First-principles data

Compound & Symmetry & System & Theory & Remark & Result \\
\hline
aqueous [CrO2F2] & - & tetrahedral, singlet & ωB97M-V/SMD//B3LYP-D4 with no outer waters & - & intrinsic atomic orbital charge on Cr 1.61 e; mean intrinsic atomic orbital charge per F ligand -0.46 e; mean intrinsic atomic orbital charge per oxo ligand -0.35 e \\
pristine tantalum (110) substrate & - & C atom (in C8H10O2Ru; bonded to O and Ru, and to 3 Ta of the surface; one of 2 alike) of the adsorbed product of the step Ru(dmbd)(CO)3 → Ru(dmbd)(CO)2* + CO* (dmbd = 2,3-dimethylbutadiene), surface concentration Γ = 0.81 nm⁻² & RPBE ΔSCF on r2SCAN+rVV10 geometries & its lab check passed, but had no case like this; the product may have lower forms & core-level C 1s binding energy (from the Fermi level, calibrated to one measured line) 284.42 eV \\
the gas-phase dissociation HfF(OH)3 → HfF(OH)2 + OH & - & - & PBE0-D3(BJ)//ωB97X-D3(BJ) & not checked against measurements & bond dissociation energy at 0 K 5.52 eV \\
clean (0001) face of β-Si$_3$N$_4$ & - & reaction Hf(NMe2)4 → Hf(NMe2)3* + NMe2* (dissociative adsorption), cell cross-section 1.50 nm² parallel to the surface & rev-vdW-DF2//r2SCAN+rVV10 & not checked against measurements; other bonds change too & reaction energy (from the separated reactants to the product) -5.44 eV \\
intact Al–O bond near the amorphous Al$_2$O$_3$/amorphous InGaZn$_4$O$_7$ interface & - & 1.3 Å into the amorphous Al2O3 from interface 2, total charge 0, reaction: Al-O + H2 → Al-H + H-O & DFT-r2SCAN & one path at one site in one model; more than one step, with one saddle converged; not checked against measurements & forward barrier 2.49 eV; reverse barrier 0.46 eV \\
F-covered TiN(111) with all sites of the next N plane occupied by F & - & Mo(CO)6 adsorbed, cell footprint 0.93 nm² & transition-state theory on optB88-vdW//r2SCAN+rVV10 & not checked against measurements & log10 of the rate constant of molecular desorption in s⁻¹ (150 °C) 12.0; log10 of the rate constant of molecular desorption in s⁻¹ (250 °C) 12.9 \\
gaseous ZrF(OH)3 & - & name: fluorotrihydroxozirconium & ωB97X-D3(BJ) & - & Hirshfeld charge on the Zr atom 0.92 e; Hirshfeld charge on the F atom -0.30 e; Hirshfeld charge on each hydroxo ligand -0.21 e \\
LiLaGe$_2$ & No. 62 & r²SCAN geometry, b < a < c setting & DFT-r2SCAN & - & ballistic conductance per area (across the (111) plane) 0.195 ×10¹⁵ S/m² \\
interstitial H near the interface of Si3N4 on Si(001) & - & 1.0 Å into the Si from interface 1, bonded to 1 N at charge +1, bonded to 1 Si at charge -1 & DFT-HSE06 & one site in one model & net spin moment (charge state 0) 1 μB; length of the H atom's shortest bond, to Si (charge state 0) 1.498 Å; intrinsic atomic orbital (IAO) charge of the H atom (charge state 0) -0.13 e; largest Hirshfeld spin of one atom, on Si (charge state 0) 0.46 μB \\
Pca2_1 HfO$_2$ (101) slab in vacuum (8 cation layers) & - & polar c axis, coverage of 1 NH$_3$ per 36 Å² on each face & r2SCAN+rVV10 & not checked against measurements; it may have no barrier to the lower form; only metastable & change from the bulk in the spacing between cation layers 7 and 8 (counted from the polarization's positive face) -7.4 % \\
AlH2Cl adsorbed on Al/Sc-terminated Al3Sc(111) & - & - & RPBE//rev-vdW-DF2 & the same calculation in rev-vdW-DF2 missed its lab check on binding energies; some starts fell apart, so it may be short-lived & harmonic free energy of adsorption at 10 Pa (200 °C) 0.04 eV; harmonic free energy of adsorption at 10 Pa (300 °C) 0.29 eV; harmonic free energy of adsorption at 10 Pa (400 °C) 0.54 eV \\
reaction Ir(MeCp)(cod)* → Ir(cyclo[CCH2CH2CHCHCH2CH2CH])(MeCp)* + H* on Ir(111) precovered with 5.6 NH per nm² & - & 1.61 nm² cell, cod: 1,5-cyclooctadiene & harmonic transition-state theory on optB88-vdW//rev-vdW-DF2 & the same calculation in rev-vdW-DF2 missed its lab check on clean surfaces' barriers; the layer has a lower arrangement that the search missed; the search may have missed a lower arrangement of the layer; may be too fast, as any rise to the separated fragments isn't counted & log10 of the forward rate constant in s⁻¹ (200 °C) 1.7; log10 of the forward rate constant in s⁻¹ (300 °C) 3.7; log10 of the forward rate constant in s⁻¹ (400 °C) 5.1 \\
SiBr$_3$N(CH$_3$)$_2$* → N(CH$_3$)$_2$* + SiBr$_3$* on the Si-terminated C49-TiSi$_2$(021) surface (a < c < b) & - & - & harmonic transition-state theory on r2SCAN+rVV10//rev-vdW-DF2 & the same calculation in rev-vdW-DF2 missed its lab check on barriers; only an estimate, as no saddle converged & log10 of the forward rate constant in s⁻¹ (200 °C) -2.6; log10 of the forward rate constant in s⁻¹ (300 °C) 0.1; log10 of the forward rate constant in s⁻¹ (400 °C) 2.0; log10 of the backward rate constant in s⁻¹ (300 °C, per site at unit coverages) -8.0; log10 of the reaction probability per collision from the gas (300 °C) -12.1 \\
aqueous cleavage of the Si-O bond of Si(CH2SiH3)(OH)2-OSiH3 (a cluster model of a low-k film or a silane's monolayer) by HF with H3O⁺ & - & extra explicit H2O: 3, etchant: 1 mol/L, preassociated, mechanism: associative & r2SCAN-D4/SMD//B3LYP-D4 & this method missed its lab check; in ωB97M-V/SMD it lies below a neighboring minimum, so is no barrier from that side & Gibbs energy of the second transition state relative to the separated reactants (H transfer, 25 °C) 27.0 kJ/mol; Gibbs energy of the fourth transition state relative to the separated reactants (H transfer, 25 °C) 43.4 kJ/mol; Gibbs energy of the fifth transition state relative to the separated reactants (Si-O breaks, 25 °C) 47.1 kJ/mol \\
SiH$_3$SiH$_2$SiH$_2$/IrSi(011), Si-terminated, axes b < a < c & - & - & RPBE//rev-vdW-DF2 & the same calculation in rev-vdW-DF2 missed its lab check; an adsorbate has partly split; some starts fell apart, so it may be short-lived & formation energy (against SiH4(g) and H2(g)) -0.97 eV \\
amorphous oxide with a metal composition of In:Ga:Zn = 10:1:1 & - & O atom (bonded to 4 In; 2.78 Å from the defect) at an O vacancy holding one H (charge +1; as H on metal; the missing O was bonded to 4 In; nearest metals In at 2.1 Å, In at 2.2 Å, In at 2.3 Å, In at 2.6 Å and In at 3.5 Å) & HSE06 on r2SCAN geometries & such values missed their lab check; a learned potential made the glass & quadrupole coupling C_Q of ¹⁷O 1.98 MHz \\
gas-phase reaction As(NiPr2)3 → As(NHiPr)(NiPr2)2 + propene & - & - & transition-state theory on ωB97M-V//PBE0-D3(BJ) & not checked against measurements & log10 of the high-pressure rate constant in s⁻¹ (200 °C) -16.0; log10 of the high-pressure rate constant in s⁻¹ (300 °C) -10.8; log10 of the high-pressure rate constant in s⁻¹ (400 °C) -7.1 \\
MoCl$_5$(ads) → MoCl$_4$(ads) + Cl(ads) on Mo(110) at an O precoverage of 10.7 nm⁻² & - & 1.12 nm² of surface per periodic cell & rev-vdW-DF2 & this method missed its lab check on clean surfaces' barriers; the layer has a lower arrangement that the search missed; the layer rearranges into a higher form than its reference, and a lower one may exist; further bonds break past the saddle & energy of the transition state relative to the gas-phase reactant -2.10 eV \\
amorphous In-Ga-Zn oxide (In:Ga:Zn = 4:1:1) & - & O atom (bonded to 3 In at 2.03 to 2.20 Å), defect-free, quenched sample 3 & DFT-r2SCAN & such values missed their lab check; a learned potential made the glass & quadrupole coupling C_Q of ¹⁷O 4.83 MHz; field-gradient asymmetry η 0.30 \\
amorphous InGaZnO$_4$ & - & In atom (bonded to 4 O and 1 H; to 5 O without the defect; 2.00 Å from the defect) at an O vacancy holding one H (charge +1; as H on metal; the missing O was bonded to 2 In and 1 Zn; nearest metals In at 2.0 Å, In at 2.2 Å, Zn at 2.6 Å, Ga at 3.4 Å and Ga at 3.6 Å) & HSE06 on r2SCAN geometries & such values missed their lab check, which had only other elements; a learned potential made the glass; includes a lasting rearrangement of the glass & quadrupole coupling C_Q of ¹¹⁵In -166 MHz \\
gaseous Ta(SH)4 & - & name: tetrakis(sulfanyl)tantalum & CCSD(T)//ωB97X-D3(BJ) & not checked against measurements; a ground state's spin is unsure & adiabatic electron affinity 1.47 eV; anion vertical detachment energy 1.73 eV \\
OH adsorbed on Rh(111) precovered with 11.9 O per nm² & - & 1.01 nm² cell & rev-vdW-DF2 & - & shortest bond from adsorbate O to surface Rh 2.09 Å; O-H bond length within the adsorbate 0.98 Å \\
InP & - & Si incorporated on the P sublattice, charge state -1, free-carrier scattering neglected, defect concentration 1 × 10²⁰ cm⁻³ & r2SCAN + T-matrix and Boltzmann transport & this method missed its lab check on dopants that give free carriers; the defect's scattering is probably a little low; the change in the bonds probably reaches beyond the atoms calculated & lattice thermal conductivity at 300 K (free paths limited by boundaries to 20 nm) 4.61 W/(m K); lattice thermal conductivity at 300 K (free paths limited by boundaries to 100 nm) 12.1 W/(m K); lattice thermal conductivity at 300 K (free paths limited by boundaries to 1000 nm) 29.1 W/(m K) \\
the gas-phase reaction CH2CHCCH → CHCHCCH + H & - & - & optB88-vdW//PBE0-D3(BJ) & not checked against measurements & reaction enthalpy at 298 K 464.4 kJ/mol \\